## NbV5 (P-3m1), (10-10)-oriented surface, 14.8 Å slab
SOGGA results
WF: 3.86 eV

## SrPtSb (P-6m2), (11-20) surface, 4.5 Å film
DFT-LDA results
WF: 3.96 eV

## vanadium aluminium carbide (V2AlC), (11-20) film, approximately 7 Å thick, indexed in the unit cell of the ordered structure
HISS results
WF: 3.47 eV

## Sc3Mo4 (I4/mmm), (001)-oriented surface, 12.6 Å slab
HSE06 hybrid DFT results
WF: 2.95 eV

## SrCa2Ga2 (I4/mmm), (100) surface, 14.5 Å film
HSEsol results
WF: 2.76 eV

## MgLaPd (P-62m), (10-10)-oriented surface, 6.6 Å slab
HSE06 hybrid DFT results
WF: 2.70 eV

## AlCu (P2_1/m), (010)-oriented surface, 6.0 Å slab
HSE12 results
remark: doubtful
WF: 4.65 eV

## YScRuAg (P4mm), (110) surface, 7.0 Å film
DFT (PBEsol) results
WF: 3.71 eV

## TiNb2Ru3 (P-3m1), (11-20) surface, 8.8 Å film
HSE12 results
WF: 4.65 eV

## Ca3Pt2In3 (P-62m), (10-10) surface, 19.1 Å film
r2SCAN+SOC results
WF: 2.92 eV

## NbGeAs (P4/nmm), (100) surface, 10.7 Å film
TASK results
WF: 4.08 eV

## YCo2Ge2 (P4/nmm), (100) surface, 6.0 Å film
SG4 results
WF: 3.97 eV

## U2Co3Si (P6_3/mmc), (10-10)-oriented surface, 8.7 Å slab
rVV10 results
WF: 3.74 eV

## FePd3Cu (Cmcm), (001)-oriented surface, 7.7 Å slab
DFT (PBEsol) results
WF: 4.89 eV

## CrRh (P4/mmm), (110)-oriented surface, 9.2 Å slab
DFT (PBEsol) results
remark: doubtful
WF: 4.76 eV

## TiTa2NbC4 (P4mm), (110)-oriented surface, 8.8 Å slab
BEEF-vdW results
remark: doubtful
WF: 3.81 eV